{"formula": "β-Si3N4(10-10) after exchange of 3.0 N/nm² for Br at a Br:N ratio of 3:1, starting from the bare surface", "case": "1.32 nm² cell", "xc": "r²SCAN+rVV10", "remark": "a rebuilt layer, which a real surface needn't reach; this coverage is unstable against its neighbours, or a lower structure was missed", "number of broken back bonds in the cell": 17}
{"formula": "initially bare Ag(100), after adsorbing 24.1 O per nm²", "case": "1.33 nm² cell", "xc": "r²SCAN+rVV10", "remark": "a rebuilt layer, which a real surface needn't reach; the slab may be too thin", "number of broken back bonds in the cell": 116}
{"formula": "initially clean Ge(100)-p(2×2) with buckled dimers after adsorption of 12.5 S atoms per nm²", "case": "1.28 nm² cell", "xc": "r²SCAN+rVV10", "remark": "a rebuilt layer, which a real surface needn't reach", "number of broken back bonds in the cell": 14}